At the DFT-r2SCAN level, (Be, Hf)-codoped w-GaN with Be on 16.7% and Hf on 16.7% of cation sites (cell and ions relaxed to zero stress, single Ga32Be8Hf8N48 SQS cell) (remark: not checked against measurements) shows a thickness-mode electromechanical coupling coefficient kt² of 8.2 %.
At the ωB97M-V/SMD//B3LYP-D4 level, the first intermediate in the aqueous cleavage of the Si-O bond of Si(OH)3-OC(O)CH3 (a cluster model of deposited SiO2) by HF (3 further explicit waters, etchant at 1 mol/L, associative path; at this point: adduct) shows a Wiberg index of the scissile Si–O bond to the leaving group of 0.39, a partial charge on the central Si from IAO population analysis of 1.92 e, an IAO charge on the leaving O of -0.57 e and a Wiberg bond order (WBO) of the new silicon–fluorine bond of 0.52.
According to r2SCAN+rVV10, the band of the Si-H stretch of SiH2 bonded to two O (the lower in wavenumber of 2 such; one mode per cell) at the reacting site after the step O-H* + O-SiH2(NEt2)* → (O)2SiH2* + HNEt2 (earlier: SiH2(NEt2)2 binds at O-H and loses NEt2 as HNEt2) on amorphous InGaZnO4 with a surface OH density of 6.9 nm⁻² (computational cell 1.2 nm² in area) (remark: one small patch, and a learned potential made the glass; the product may have lower forms) has a mean internuclear distance r of the bonds taking part in the stretch of 1.499 Å and a k∥ (Cartesian, interatomic, along the bond) of 14.5 eV/Å².
At the DFT-r2SCAN level, vacancy-assisted calcium migration in cubic NiAl (nickel monoaluminide) [Pm-3m] (initial configuration Ca on Ni site plus V(Ni), ground-state pair has Ca shifted to the Al site) shows a transition-state calcium magnetic moment of 0 μB, a relaxation volume at the saddle point of 21.4 Å^3, a shortest Ca-Ni interatomic distance at the saddle point of 2.36 Å and a shortest Ca-Al interatomic distance at the saddle point of 2.78 Å.
According to DD-PBE0, one F atom replacing one O atom in amorphous In-Ga-Zn oxide (In:Ga:Zn atomic ratio 4:2:3) (O site with d(O–Zn) = 2.08 Å and d(O–In) = 2.11, 2.18, 2.21 Å in the defect-free cell) (remark: a learned potential made the glass; not checked against measurements; one site in one model) has a Fermi level, counted upwards from the conduction band minimum, at which the ion takes two electrons and parts into a neutral O vacancy and a distant ion (charge +1) of 0.28 eV.
At the optB88-vdW//rev-vdW-DF2 level, the elementary step Ni(CH2CHCH2)2* → Ni(CH2CHCH2)(CH2CCH2)* + H* on the Ni-terminated (100) surface of δ-Ni2Si (axes b < a < c) (remark: this method puts whole depositions too far uphill) shows a ΔEr (each adsorbed species calculated separately) of 0.41 eV.
At the DFT-r2SCAN level, an extra Hf atom in amorphous Si3N4 (charge +2, mean over cells' lowest sites) (remark: a learned potential made the glass; the guest binds to a flaw of the glass in some cells) shows a Bader effective charge of Hf, positive for electron loss of 2.18 e and a N↑ − N↓ of 0.0 μB.
According to HISS, a Si vacancy near the interface of HfO2/SiO2 on Si(001) (7.2 Å into the Si from interface 1, the upper (001) face of Si against SiO2, at a site bonded to 4 Si) (remark: one site in one model; a nearby site is lower; a lower state of another sort isn't counted; the defect moves or rebonds away from this site; the same calculation in HSE06 missed its lab check) has a thermodynamic charge-state transition energy (0/-1) from the top of the silicon valence band of 0.69 eV.
At the DFT-r2SCAN level, an In atom (with a share of the trapped electrons; neighbours O at 2.17, 2.20, 2.23 and 2.37 Å; nearest metal In at 2.81 Å; 2.63 Å from the defect) at interstitial H (charge -1; as a hydroxyl; nearest metals In at 2.6 Å, In at 2.6 Å, In at 2.7 Å, Ga at 3.1 Å and In at 3.1 Å) in amorphous In-Ga-Zn oxide (In:Ga:Zn = 4:1:1) (remark: a learned potential made the glass; metals trap two of the electrons, and in HSE06 such forms are almost never as stable as charge +1; includes a lasting rearrangement of the glass) shows an excess s-electron population in the atomic sphere over that of the same atom in the absence of the defect of 0.12.
At the DFT-r2SCAN level, an ordered alloy with nitrogen at a site fraction x = 1/8 on the arsenic sublattice of GaAs (gallium arsenide) [F-43m] (Ga8As7N (F-43m), uncharged cell, stretched in the [111] direction with all other strains free to relax) (remark: the structure may change to another form before the highest stress) shows a strain energy at 20.3% tensile strain of 181.9 meV atom⁻¹ and a strain energy at 21.6% tensile strain of 198.2 meV atom⁻¹.
According to ωB97M-V//ωB97X-D3(BJ), the gas-phase dissociative ionization e⁻ + S(OH)(OtBu) → S(OH) + OtBu⁺ (rearranged) + 2 e⁻ (remark: not checked against measurements) has a thermochemical threshold Eth(0 K) of 8.66 eV.
According to rev-vdW-DF2, the reaction CH2NH* → CHNH* + H* on Al/Ru-terminated RuAl(110) (remark: this method missed its lab check) has a reaction barrier measured from the adsorbed reactant of 0.03 eV and a saddle-point energy with respect to the gaseous reactant of -1.90 eV.
According to HISS, a Si dangling bond (backed by two Si and one Ge, a centre of the Pb family) with added F near the interface of SiO2 on biaxially strained Si0.75Ge0.25(001) (in-plane lattice constant of Si) (z = 0.9 Å into Si0.75Ge0.25, with z = 0 at interface 1) (remark: one site in one model; the site was built around H, so may be tight; a lower structure may be missing; not checked against measurements) has a ΔE_rxn for passivation at EF = (EC + EV)/2 of Si0.75Ge0.25 (molecular F2 reservoir, negative = exothermic) of -5.09 eV and a ΔE_pass for HF → 1/2 H2 passivation (exothermic < 0), EF at midgap of Si0.75Ge0.25 of -2.05 eV.
According to r2SCAN+rVV10, the reaction La* + DME(g) → La(DME)* (DME = 1,2-dimethoxyethane) at a top La atom (originally bonded to 8 Cl) on LaCl3 (10-10) surface (periodic surface cell, 1.96 nm² in area) (remark: not checked against measurements) has a ΔE_rxn for the ligand-uptake step of -1.29 eV.
According to PBEsol on HSE06 geometries, a selenium atom occupying an oxygen lattice site (Se_O) in β-gallium oxide (charge +3, spin 1/2, on the O site with 3 Ga at a mean 1.91 Å, about C1 symmetry, nucleus: Ga with 5 O at 1.89 to 2.03 Å and 1 Se at 2.63 Å, 2.63 Å from the atom with the most spin) (remark: this charge is never the stable one; the isotropic part lacks core polarization) has an A_iso(⁶⁹Ga) of -0.53 MHz and a b(⁶⁹Ga) (axial hf term, A∥ = a + 2b) of 6.29 MHz.
At the r2SCAN ΔSCF on r2SCAN+rVV10 geometries level, an O atom (bonded to Mo, and to La of the surface) of intact adsorbed MoO2Cl2 on hydroxylated hexagonal La2O3(0001), with 10.0 OH per nm² (coverage 0.83 per nm²) (remark: not checked against measurements; one of several forms of this termination; the surface is metastable, as it has a lower form; partly dissociated, with a bond stretched by over 18%; a bond of the surface opens; a little less sure, as it converged slowly) shows an O 1s binding energy shift relative to O bonded to Mo in gas-phase MoO2Cl2 of -4.22 eV and a screening contribution to the O 1s binding energy shift with respect to O bound to Mo in gaseous MoO2Cl2 of -1.52 eV.
At the harmonic transition-state theory on r2SCAN+rVV10//rev-vdW-DF2 level, the decomposition of adsorbed Mo(NH3)P(PF3)2 to adsorbed Mo(NH3)P(PF3) and PF3 over the Mo/N-terminated (001) surface of β-Mo2N (remark: the same calculation in rev-vdW-DF2 missed its lab check on barriers; only an estimate, as no saddle converged) shows a log10 of the rate constant of the forward reaction in s⁻¹ at 200 °C of 0.7, a log10 of the rate constant of the forward reaction in s⁻¹ at 300 °C of 2.9, a log10 of the rate constant of the forward reaction in s⁻¹ at 400 °C of 4.4 and a log10 of the site-normalized backward rate constant in s⁻¹ at unit coverages, 300 °C of 4.0.
According to r2SCAN+rVV10//rev-vdW-DF2, the reaction Ti(CH3)2Cp2* → Ti(CH2)(CH3)Cp2* + H* on Si-terminated C54-TiSi2(111) precovered with 13.2 H per nm² (slab area 1.82 × 10⁻¹⁴ cm² per cell) (remark: the same calculation in rev-vdW-DF2 missed its lab check on clean surfaces' barriers; the layer has a lower arrangement that the search missed; the barrier may be too high, as the path starts above the reactants' lowest state; the surface itself rearranges; counts from the reactant's rearranged layer; the top may be too high, as its layer is in a higher form than the reactant's; the search may have missed a lower arrangement of the layer; may include a further rebuilding of the surface; only an estimate, as no saddle converged) has a saddle-point energy with respect to the gaseous reactant of 1.48 eV and a coverage-induced shift of the transition-state energy from its clean-surface value, both relative to the gas phase of 1.71 eV.
At the r2SCAN on HSE06 geometries level, the carbon-silicon pair (C_N–Si_B) in h-boron nitride (at the measured lattice, charge +1, spin 1/2, about Cs symmetry, nucleus: B with 3 N at 1.44 to 1.46 Å, 2.79 Å from the atom with the most spin) shows a CQ(¹¹B) of 3.78 MHz and a local spin population from Voronoi analysis of 0.008 electrons.
According to rev-vdW-DF2, an adatom of nitrogen on the (100)-oriented molybdenum surface (4 N adatoms per cell (5.0 nm⁻²), the most weakly bound one in its preferred site while the rest remain adsorbed) has a Δr_max of the host atoms (due to all N in the cell) of 0.35 Å and a host-lattice strain energy per cell due to all N atoms of 1.70 eV.
According to HSE06 on r2SCAN geometries, MgZnO2 (Pmc21) with Sb on 6.25% of the Mg sites (1.3×10²¹ cm⁻³) (ordered alloy, periodic array of neutral dopants, at the undoped r2SCAN lattice, site symmetry m, no spin-orbit coupling) (remark: this method missed its lab check; another form is close in energy, and other methods may prefer it; the mass is rough, as the band is strongly mixed) has an electron optical mass of 0.653 m_0 and a bare plasma energy of 1.67 eV.
At the rev-vdW-DF2 level, the reaction CH3CCH2* → CH3CCH* + H* on Ni/Si-terminated NiSi(010) (axes b < a < c) (remark: this method missed its lab check) shows a reaction barrier measured from the adsorbed reactant of 0.64 eV.
At the non-spin-polarized r2SCAN+rVV10//rev-vdW-DF2 in VASP level, the reaction SiI2OH* → SiIOH* + I* on Mo5Si3(110) (remark: the same calculation in rev-vdW-DF2 missed its lab check; these minima needn't be the lowest) shows a forward activation energy from the local minimum immediately preceding the transition state of 0.335 eV and a reverse Ea from the product-side minimum next to the TS of 0.710 eV.
At the rev-vdW-DF2 level, interstitial hydrogen just below the rhodium (100) surface (15.5 H/nm² adlayer (9 per cell), weakest-bound atom placed in its most stable position 2.15 to 4.3 Å beneath the surface, all others adsorbed) shows a Δr_max of the host atoms (due to all H in the cell) of 0.06 Å and a host-lattice strain energy per cell due to all H atoms of 0.12 eV.